Calculated properties

| formula | symmetry | system | functional | remark | result |
|---|---|---|---|---|---|
| Si₂H₆ adsorbed on W(110)-(2×1)-O with 0.5 ML O in threefold hollows | - | coverage 0.88 per nm², reacted: split into Si2H5 (on W) and H (on W), 1 Si-H bond opened | rev-vdW-DF2 | not checked against measurements; other products may be lower | reactive adsorption energy E_ads vs. gas-phase adsorbate (more negative = stronger binding) -1.98 eV |
| polar orthorhombic (Pca21) HfO2 with Ta on 6.25% of the cation sites and N on 3.12% of the anion sites | - | stress-free, one quasi-random Hf30Ta2O62N2 cell, uniform polarization reversal with the polar and spacer layers swapping roles | r²SCAN+rVV10 | - | transition-state cell volume normalized per cation site 35.02 Å3; calculated E_g (at the transition state) 4.34 eV |
| a 2-atom In cluster on bare θ-TaN(0001), ending in Ta | - | lowest form found, unreacted with the surface | RPBE | the same calculation in r2SCAN+rVV10 missed its lab check | energy gain per atom on clustering of isolated adatoms (positive if clustering is favourable) 0.08 eV; energy cost of splitting off one atom as an isolated adatom 0.17 eV; energy released per atom on forming the adsorbed cluster from free gas-phase atoms (positive if exothermic) 2.73 eV |
| bare AlN(10-10) | - | band of the C-H stretch of CH3 bonded to Al and Si (one mode per cell) at the reacting site after the step SiMe3(NMe2) → SiMe3* + NMe2*, 0.9 nm² surface cell | DFT (PBEsol) | the product may have lower forms | ⟨d⟩ of the stretching bonds 1.107 Å |
| pristine wurtzite ZnO(101̄0) | - | reaction Zn(CH3COO)* + CH3COOH(g) → Zn(CH3COO)2* + H* (on O) at a top Zn atom (originally bonded to 3 O), 1.34 nm² supercell | r²SCAN+rVV10 | not checked against measurements; a state may be metastable | reaction energy for uptake of the ligand -1.75 eV |
| WCl5 adsorbed on Si-terminated tetragonal WSi2(112) | - | - | r²SCAN+rVV10//rev-vdW-DF2 | the same calculation in rev-vdW-DF2 missed its lab check on binding energies | harmonic Gibbs free energy of adsorption at 10 Pa and 200 °C -1.75 eV; harmonic Gibbs free energy of adsorption at 10 Pa and 300 °C -1.46 eV; harmonic Gibbs free energy of adsorption at 10 Pa and 400 °C -1.18 eV |
| reaction Ti(N(CH3)2)2(NH2)* → Ti(N(CH3)2)(NH2)* + N(CH3)2* on N/Ti-terminated TiN(100) | - | - | rev-vdW-DF2 | - | r(Ti···N) of the scissile bond in the transition structure 3.34 Å; ν‡ (magnitude of the imaginary frequency, fixed slab) 150 cm^-1; transition-state net Bader charge of the adsorbate -0.54 e; zero-point energy correction to the forward activation energy -0.01 eV |
| a 4-layer stack of WS2 in AbA BcB CbC AcA stacking | - | sites lettered from the bottom, anions in capitals | HSE06 on r²SCAN+rVV10 geometries | not checked against measurements | layer 1 contribution to the CBM (layers counted from the bottom) 50 %; layer 2 contribution to the CBM (layers counted from the bottom) 0.00 %; layer 3 contribution to the CBM (layers counted from the bottom) 0.00 %; layer 4 contribution to the CBM (layers counted from the bottom) 50 % |
| amorphous hydrogenated silicon carbonitride (a-SiCN:H) containing 21 at.% hydrogen (Si₄₆N₃₂C₂₆H₂₈ model) | - | one CO2 molecule, lowest-energy site in one cell, centered 2.15 Å from the nearest atom of the pristine glass, shortest contact O–H 2.18 Å | r²SCAN on r²SCAN+rVV10 geometries | not checked against measurements; the glass is a bond-switching model; for the intact gas, which may also react with the glass | gas insertion energy E_ins (w.r.t. the free gas, negative for binding) 0.05 eV |
| the aqueous equilibrium [Co(HO2)(H2O)5]⁺ ⇌ [Co(HO2)(OH)(H2O)4] + H⁺ | - | ligand, in any protonation state: peroxide | ωB97M-V/SMD//B3LYP-D4 with 12 explicit outer waters | this method missed its lab check; the method's mean absolute error on like measurements is 1.6 log units | pKa value at 25 °C 9.9; standard Gibbs free energy of reaction at 25 °C 56.5 kJ/mol |
| gas-phase dissociation SiMe(NMe2)2 → SiMe(NMe2) + NMe2 | - | - | B2GP-PLYP-D3(BJ)//ωB97X-D3(BJ) | not checked against measurements | bond cleavage energy at 0 K 2.26 eV |
| amorphous hydrogenated silicon carbonitride (a-SiCN:H) containing 39 at.% hydrogen (Si₃₆N₂₂C₂₈H₅₄ model) | - | reaction Si-CH3 + HF → Si-F + CH4 of one molecule with one Si-CH3 bond, at one 1.85 Å bond picked for a low product, with the attacked Si bonded to 2 N and 2 C, and the leaving C to 3 H and 1 Si at angles of 108°, 110° and 114° to the bond, before the molecule comes | r²SCAN+rVV10 | the glass is a bond-switching model | Bader charge on the attacked Si atom 2.96 e; q_Bader(leaving C) -0.75 e |
| reaction of adsorbed Al(CH₃CH(CH₂)CH₃)2 with adsorbed ScI₃ to give adsorbed Al(CH₃CH(CH₂)CH₃)2I and ScI₂ on the Al/Sc-terminated (111) surface of Al₃Sc | - | - | harmonic transition-state theory on rev-vdW-DF2 | this method missed its lab check on barriers; close to its periodic image, so may depend on the cell's size | log10 of the site-normalized forward rate constant in s⁻¹ at unit coverages, 200 °C -2.2; log10 of the site-normalized forward rate constant in s⁻¹ at unit coverages, 300 °C 0.4; log10 of the site-normalized forward rate constant in s⁻¹ at unit coverages, 400 °C 2.2 |
| clean Si(001)-2×1, strained by −3.0% in its plane | - | reaction Si2H6(g) → Si2H5* + H* (dissociative adsorption) at the two atoms of one dimer (bare Si and bare Si), 2.22 nm² cell | transition-state theory on rev-vdW-DF2//r²SCAN+rVV10 | r2SCAN+rVV10 missed its lab check on barriers | lg(r/s⁻¹) per free surface site, gas → TS, 1 Torr, 400 °C 3.0; lg(r/s⁻¹) per free surface site, gas → TS, 1 Torr, 600 °C 2.5; lg(r/s⁻¹) per free surface site, gas → TS, 1 Torr, 800 °C 2.3; lg(r/s⁻¹) per free surface site, gas → TS, 1 Torr, 1000 °C 2.2; base-10 logarithm of the rate constant (s⁻¹) at 400 °C, with the adsorbed state as the initial state 9.5; base-10 logarithm of the rate constant (s⁻¹) at 600 °C, with the adsorbed state as the initial state 9.9 |
| the reaction Si3H8* → SiH3SiH2SiH2* + H* on Si-terminated ZrSi2(021) (axes c < a < b) | - | - | optB88-vdW//rev-vdW-DF2 | not checked against measurements; a pose with a barely broken bond is lower | energy of reaction with all species adsorbed separately -1.33 eV |
| amorphous In-Ga-Zn-O (In:Ga:Zn = 1:2:1) | - | O atom (bonded to 1 In and 2 Ga at 1.84 to 2.27 Å), pristine, quenched model 3 | HSE06 on r²SCAN geometries | such values missed their lab check; a learned potential made the glass | ¹⁷O quadrupolar coupling constant C_Q 4.58 MHz |
| reaction of H₃O⁺(aq) with the GeO₂ model cluster Ge(OH)F₂-OGe(OH)₃ that hydrolyzes the Ge–O bond | - | associative pathway, 3 additional explicit waters, etchant concentration 1 mol/L | LC-ωPBE-D3(BJ)/SMD//B3LYP-D4 | this method missed its lab check; probably too high, as the hydronium must stay beside the bond | Gibbs free energy of TS4 (Ge–O cleavage and H transfer) relative to the separated reactants at 25 °C 53.0 kJ/mol; ΔG(separated reactants → product complex) at 25 °C 33.1 kJ/mol |
| amorphous HfO2 with 6.7 OH per nm² | - | reaction O-H* + Ru(tmm)(CO)3 → O-Ru(CO)3(tmm·H)* (Ru(tmm)(CO)3 = tricarbonyl(trimethylenemethane)ruthenium) at a full inhibitor layer of aniline (bound by aniline + OH* → C6H6N* + H2O; 4.2 per nm²), 1.19 nm² cell, gas at 10 Pa | transition-state theory on optB88-vdW//r²SCAN+rVV10 | not checked against measurements; from a constrained structure, not a true saddle; one patch of a glass that a learned potential made; the final products' energy is unknown; with estimated vibrations | log10 of the net rate per site in s⁻¹ at 150 °C, for this reaction in the absence of competing ones -47.8; log10 of the net rate per site in s⁻¹ at 250 °C, for this reaction in the absence of competing ones -39.0; log10 of the net rate per site in s⁻¹ at 350 °C, for this reaction in the absence of competing ones -33.0 |
| nickel monoaluminide | Pm3̄m, cubic | under [100] uniaxial compressive stress | r2SCAN meta-GGA | - | smallest eigenvalue ρv² of the acoustic tensor under 8% compressive strain 12.0 GPa; smallest eigenvalue ρv² of the acoustic tensor under 10% compressive strain 6.2 GPa |
| amorphous In-Ga-Zn-O (In:Ga:Zn = 2:2:1) | - | Ga atom (bonded to 6 O; 3.34 Å from the defect) at interstitial H (charge -1; as a hydroxyl; nearest metals Zn at 2.4 Å, In at 2.7 Å, In at 2.8 Å, Ga at 2.9 Å and In at 3.1 Å) | r2SCAN meta-GGA | such values missed their lab check; a learned potential made the glass; metals trap two of the electrons, and in HSE06 such forms are almost never as stable as charge +1 | ⁷¹Ga quadrupolar coupling constant C_Q 6.6 MHz; quadrupolar asymmetry parameter η_Q 0.64 |
| saddle point for gas-phase formation of BBr₂SiBrCl₂ from BBr₃ and SiCl₂ by insertion | - | singlet reaction channel | ωB97X-D3(BJ) | - | imaginary frequency magnitude 115 cm^-1; Hirshfeld group charge Q of the atoms originating from the first reactant 0.05 e |
| SrNi2P2 | I4/mmm | r2SCAN structure | DFT (PBEsol) | - | G/A (ballistic) across (001) 0.419 ×10¹⁵ S/m²; G/A (ballistic) across (100) 0.823 ×10¹⁵ S/m²; G/A (ballistic) across (110) 0.813 ×10¹⁵ S/m²; G/A (ballistic) across (101) 0.801 ×10¹⁵ S/m²; G/A (ballistic) across (111) 0.802 ×10¹⁵ S/m² |
| a-SiO₂ slab with 4.1 surface OH per nm² | - | reaction [C4H9O3P]H* + MoO2Cl2 → [C4H9O3P]MoO2Cl* + HCl at a full inhibitor layer of butylphosphonic acid (bound by BuPO3H2 + OH* → PC4H10O3* + H2O; 3.4 per nm²), 10 Pa gas pressure, 1.45 nm² cell | transition-state theory on optB88-vdW//r²SCAN+rVV10 | not checked against measurements; a chelated product may be lower; one patch of a glass that a learned potential made; the slab has a lower form; with estimated vibrations | log10 of the net rate per site in s⁻¹ at 250 °C, for this reaction in the absence of competing ones 3.6; log10 of the net rate per site in s⁻¹ at 400 °C, for this reaction in the absence of competing ones 2.8; log10 of the net rate per site in s⁻¹ at 550 °C, for this reaction in the absence of competing ones 2.3 |
| clean m-ZrO₂(1̄11) | - | reaction Zr* + 2 BCl3(g) → [2 B in Zr's place, with 2 Cl adsorbed]* + ZrCl4(g) at a top Zr atom (originally bonded to 6 O), 1.33 nm² supercell | ωB97M-V//r²SCAN+rVV10 | not checked against measurements | reaction energy of the conversion -5.01 eV |